DFT results

| formula | case | theory | remark | increase in infrared intensity per cell (equivalent single line of the same height) [km/mol] |
|---|---|---|---|---|
| clean Si0.75Ge0.25(001)-2×1 | gain peak (mostly the Ge-H stretch of GeH3 bonded to Si) in the infrared difference spectrum (after less before, reacting groups only, field normal to the surface, 20 cm-1 line width) of the step GeH4(g) → GeH3* + H* (at the two atoms of one dimer (bare Si and bare Si)), 2.4 nm² cell | r²SCAN+rVV10 | not checked against measurements; this method's intensities are noisy on Si and Ge, and weak ones by twofold or more; the product may have lower forms | 29 |